DFT results

Task: estimate the HSE06 result for Hg on Hf's site in monoclinic HfO2 (P21/c) (charge -3, spin 1/2, about C1 symmetry, nucleus: O with 3 Hf at 2.03 to 2.15 Å, 2.55 Å from the atom with the most spin) (remark: this charge is never the stable one).
Answer: isotropic part of the ¹⁷O hyperfine tensor -68.1 MHz, anisotropic part b of the ¹⁷O hyperfine interaction (A∥ = a_iso + 2b) -4.86 MHz, C_Q(¹⁷O) -0.77 MHz, asymmetry parameter η 0.72, net unpaired spin inside the atomic Voronoi polyhedron 0.057 electrons and spin-up minus spin-down s occupation in the atom's PAW sphere 0.007 electrons

Task: estimate the DD-PBE0 on HSE06 geometries result for a Si-for-Zr substitution complexed with a Si-for-Zr substitution in monoclinic zirconium oxide (charge +1, spin 1/2, about C1 symmetry, nucleus: O with 1 Si at 1.65 Å and 2 Zr at 2.18 to 2.72 Å, 2.13 Å from the atom with the most spin).
Answer: isotropic part of the ¹⁷O hyperfine tensor -68.4 MHz, anisotropic part b of the ¹⁷O hyperfine interaction (A∥ = a_iso + 2b) -58.1 MHz, C_Q(¹⁷O) 5.21 MHz and net unpaired spin inside the atomic Voronoi polyhedron 0.348 electrons

Q: What does HSE06 give for C on Al's site next to Mg on Al's site in α-Al2O3 (R-3c) (charge +1, spin 1/2, about C1 symmetry, nucleus: O with 3 Al at 1.77 to 1.87 Å, 2.61 Å from the atom with the most spin)?
A: The isotropic part of the ¹⁷O hyperfine tensor is -7.99 MHz, the anisotropic part b of the ¹⁷O hyperfine interaction (A∥ = a_iso + 2b) is -5.80 MHz, the C_Q(¹⁷O) is 3.87 MHz, the asymmetry parameter η is 0.28, the net unpaired spin inside the atomic Voronoi polyhedron is 0.031 electrons and the spin-up minus spin-down s occupation in the atom's PAW sphere is 0.001 electrons.

Task: estimate the PBEsol on HSE06 geometries result for a La-for-Hf substitution complexed with a Mg-for-Hf substitution in ordered Hf0.5Zr0.5O2 (Pc) (polar orthorhombic phase, Hf and Zr in alternate (001) planes, charge 0, spin 1/2, about C1 symmetry, nucleus: O with 2 Hf at 2.08 to 2.14 Å, 1 O at 2.15 Å and 1 Zr at 2.22 Å, 2.15 Å from the atom with the most spin) (remark: a lower, rearranged state exists).
Answer: isotropic part of the ¹⁷O hyperfine tensor -42.3 MHz, anisotropic part b of the ¹⁷O hyperfine interaction (A∥ = a_iso + 2b) -57.6 MHz, C_Q(¹⁷O) -4.87 MHz and net unpaired spin inside the atomic Voronoi polyhedron 0.366 electrons

Task: estimate the r²SCAN on HSE06 geometries result for a Ga-for-Si substitution complexed with a S-for-O substitution in quartz (silicon dioxide) (P3_221) (charge +2, spin 1/2, about C1 symmetry, nucleus: O with 1 Si at 1.62 Å and 1 Ga at 1.75 Å, 2.78 Å from the atom with the most spin) (remark: in a test radical the isotropic part was over 25% off the all-electron value).
Answer: isotropic part of the ¹⁷O hyperfine tensor -22.8 MHz and anisotropic part b of the ¹⁷O hyperfine interaction (A∥ = a_iso + 2b) -7.52 MHz

Q: What does HSE06 give for F on O's site next to Li on Ga's site in β-Ga2O3 (C2/m) (charge +2, spin 3/2, on the Ga site with 4 O at a mean 1.84 Å and the O site with 4 Ga at a mean 2.01 Å, about Cs symmetry, nucleus: O with 1 Li at 1.89 Å and 2 Ga at 1.89 to 2.02 Å, 2.99 Å from the atom with the most spin, mean of 2 alike) (remark: the ground state is unsure)?
A: The isotropic part of the ¹⁷O hyperfine tensor is -20.2 MHz, the anisotropic part b of the ¹⁷O hyperfine interaction (A∥ = a_iso + 2b) is -41.8 MHz, the C_Q(¹⁷O) is -12.4 MHz, the asymmetry parameter η is 0.50, the net unpaired spin inside the atomic Voronoi polyhedron is 0.821 electrons and the spin-up minus spin-down s occupation in the atom's PAW sphere is 0.013 electrons.